Calculated properties

We ran HSE03 on a (010) slab of Ru-Rh-Pt compound RuRh<sub>2</sub>Pt<sub>6</sub> (C2/m) (slab thickness = 7.7 Å) (remark: doubtful: it includes the strain energy of another functional's geometry) and found that its surface energy per unit area is 2.29 J m-2. We ran HSE06 on a (001) slab of Pt-Ni-Zn compound PtNiZn<sub>3</sub> (C2/c) (slab thickness = 6.4 Å) (remark: doubtful: it includes the strain energy of another functional's geometry) and found that its surface energy per unit area is 1.27 J m-2. We ran PET-OMat-S (machine-learned potential) on a (010) slab of Ca-Ni-In compound CaNi<sub>2</sub>In<sub>2</sub> (C2/m) (slab thickness = 11.9 Å) and found that its surface energy per unit area is 0.94 J m-2. When a (010) slab of Ir-Pt compound Ir<sub>5</sub>Pt (Cmmm) (slab thickness = 5.8 Å) is calculated with HSEsol (remark: doubtful: it includes the strain energy of another functional's geometry), the surface energy per unit area is 3.81 J m-2. We ran SOGGA on a (110) slab of Nb-W-Mo compound NbW<sub>2</sub>Mo (Fm-3m) (slab thickness = 11.2 Å) (remark: doubtful: it includes the strain energy of another functional's geometry) and found that its surface energy per unit area is 3.44 J m-2. When a (010) slab of Hg<sub>2</sub>Zn<sub>3</sub>S<sub>4</sub>Se (Cm) (slab thickness = 5.9 Å) is calculated with BEEF-vdW (remark: doubtful: it includes the strain energy of another functional's geometry), the surface energy per unit area is 0.36 J m-2. We ran PET-OMat-S (machine-learned potential) on a (110) slab of Ca-Y-Ag-Al compound CaYAgAl (F-43m) (slab thickness = 12.8 Å) and found that its surface energy per unit area is 0.77 J m-2. When the (100) surface of Li2RaSiS4 (I-42m) (6.6 Å film) is calculated with r²SCAN, the surface energy per unit area is 0.46 J m-2.